DFT results

Mn2CoO3 [Immm], (001)-oriented surface, thickness t = 13.4 Å by GGA-PBE => density of states within about 0.2 eV of the Fermi level 0.637 states/eV per atom, spin polarisation near the Fermi level -12.90 %, largest spin moment on one atom 4.489 μB
Fe2CoNi [Pmmm] by LDA => density of states within about 0.2 eV of the Fermi level 1.330 states/eV per atom, mean Fermi velocity 2.458 10⁵ m/s, spin polarisation near the Fermi level -9.60 %, largest spin moment on one atom 2.406 μB
ordered Sn0.5Ge0.5 [Imm2] by GGA-PBEsol (remark: doubtful) => density of states within about 0.2 eV of the Fermi level 0.059 states/eV per atom
TiSi2, (001) film, about 7 Å thick, with V for the outermost Si by WC => density of states within about 0.2 eV of the Fermi level 1.216 states/eV per atom, spin polarisation near the Fermi level -12.39 %, largest spin moment on one atom 1.032 μB